DFT results

* Li5AuCu4 [Cmmm]: MS-B86bl density of states within about 0.2 eV of the Fermi level 0.292 states/eV per atom
* Nb$_{3}$Ru [Fm$\bar{3}$m]: HISS density of states within about 0.2 eV of the Fermi level 0.487 states/eV per atom, mean Fermi velocity 5.983 10⁵ m/s
* Y3Au2Si [P4/mmm]: rev-vdW-DF2 density of states within about 0.2 eV of the Fermi level 0.705 states/eV per atom
* Hf$_{2}$IrTi$_{3}$ [R$\bar{3}$m]: LDA (VWN) density of states within about 0.2 eV of the Fermi level 1.262 states/eV per atom
* CuTi$_{3}$ [Immm]: r2SCAN meta-GGA density of states within about 0.2 eV of the Fermi level 1.539 states/eV per atom, mean Fermi velocity 1.990 10⁵ m/s
* Ti2Ni [I4/mmm]: r2SCAN meta-GGA density of states within about 0.2 eV of the Fermi level 0.703 states/eV per atom, mean Fermi velocity 3.709 10⁵ m/s
* Pt$_{8}$Ta [I4/mmm], +1.6% uniaxial strain along [100], other dimensions held: vdW-DF2 density of states within about 0.2 eV of the Fermi level 1.036 states/eV per atom, energy relative to the unstrained cell 3.221 meV/atom, uniaxial stress, positive in tension 3.555 GPa
* CN$_{2}$TaZr$_{2}$ [Imm2]: HSE06 hybrid DFT density of states within about 0.2 eV of the Fermi level 0.250 states/eV per atom
* AlNi$_{2}$Sc [P6$_{3}$/mmc]: r2SCAN meta-GGA density of states within about 0.2 eV of the Fermi level 0.764 states/eV per atom
* In$_{3}$SbTe$_{2}$ [Immm]: DFT (PBEsol) density of states within about 0.2 eV of the Fermi level 0.290 states/eV per atom
* CdIr$_{5}$ [P4/mmm], on the lattice of Pt5Cd: MS2 density of states within about 0.2 eV of the Fermi level 0.999 states/eV per atom
* CoNiZr$_{2}$ [P2$_{1}$/m], at 4 GPa: HSE06 hybrid DFT density of states within about 0.2 eV of the Fermi level 0.609 states/eV per atom
* AgLiPtSb [F$\bar{4}$3m], on the lattice of PtPdAgSb: r2SCAN meta-GGA density of states within about 0.2 eV of the Fermi level 0.281 states/eV per atom, mean Fermi velocity 8.736 10⁵ m/s
* CsP$_{2}$V [Fd$\bar{3}$m]: r2SCAN meta-GGA density of states within about 0.2 eV of the Fermi level 0.433 states/eV per atom
* SrMgCuSi2 [I-4m2]: SG4 density of states within about 0.2 eV of the Fermi level 0.234 states/eV per atom
* CdPd$_{7}$ [Fm$\bar{3}$m], -1.2% uniaxial strain along [110]: HISS density of states within about 0.2 eV of the Fermi level 0.999 states/eV per atom, energy relative to the unstrained cell 0.544 meV/atom, uniaxial stress, positive in tension -0.503 GPa
* Bi$_{2}$PdSn [Cmmm], on the lattice of PdSnSb2: optB88-vdW density of states within about 0.2 eV of the Fermi level 0.562 states/eV per atom
* V2Pt3Ir3 [P-6m2]: HSE12s density of states within about 0.2 eV of the Fermi level 0.674 states/eV per atom
* MnOs$_{2}$Sc$_{2}$Sn [P$\bar{3}$m1]: v2-sregTM density of states within about 0.2 eV of the Fermi level 0.261 states/eV per atom, spin polarisation near the Fermi level -32.63 %, largest spin moment on one atom 3.228 μB
* LiMoTa$_{2}$ [P4/mmm]: r2SCAN meta-GGA density of states within about 0.2 eV of the Fermi level 0.748 states/eV per atom, mean Fermi velocity 3.983 10⁵ m/s, Drude plasma energy (mean over directions) 5.472 eV, Drude plasma energy (in the basal plane) 5.626 eV, Drude plasma energy (along c) 5.152 eV, resistivity times mean free path, ρλ (mean over directions) 8.841 10⁻¹⁶ Ω m²
* MgScCu4 [F-43m], +2% uniaxial strain along [111]: LAK density of states within about 0.2 eV of the Fermi level 0.486 states/eV per atom
* AgAl$_{2}$Co$_{4}$Cu [Cmmm], +4.5% biaxial strain in the (001) plane: HISS (remark: doubtful: the run may have ended in a false, metastable or unconverged electronic or spin state) density of states within about 0.2 eV of the Fermi level 0.313 states/eV per atom, spin polarisation near the Fermi level -15.18 %, largest spin moment on one atom 1.945 μB, energy relative to the unstrained cell 184.5 meV/atom, mean in-plane stress, positive in tension 7.657 GPa
* NTi [P$\bar{6}$2m]: r2SCAN meta-GGA density of states within about 0.2 eV of the Fermi level 0.848 states/eV per atom, Drude plasma energy (mean over directions) 3.630 eV, Drude plasma energy (in the basal plane) 2.792 eV, Drude plasma energy (along c) 4.892 eV, resistivity times mean free path, ρλ (mean over directions) 9.674 10⁻¹⁶ Ω m², resistivity times mean free path, ρλ (in the basal plane) 15.92 10⁻¹⁶ Ω m²; vs experimental value: NTi (Fm-3m): plasma energy = 7 eV
* AuCo$_{2}$MnN [P4/mmm], on the lattice of MnCo2CuN: r2SCAN meta-GGA density of states within about 0.2 eV of the Fermi level 0.485 states/eV per atom, spin polarisation near the Fermi level -53.21 %, largest spin moment on one atom 3.239 μB